First-principles data

According to RPBE on rescaled r2SCAN geometries, cleavage through a sheet of S on Si sites in the (111) plane of CoSi2 (Fm-3m) (fluorite-type structure, 2.05 S per nm² or 1 per 4 primitive cells of the plane, neutral cell, cut between atomic planes 1.53 Å apart, with Si outermost on both sides) (remark: not checked against measurements) has a W$_{sep}$(with S) − W$_{sep}$(pure) per S atom for rigid cleavage of -1.80 eV, a critical stress σ$_{c}$ for rigid cleavage, estimated at the r²SCAN peak-stress opening of 21.7 GPa and a relative change in peak traction compared with the pure crystal, estimated at the r2SCAN peak opening of -13.7 %.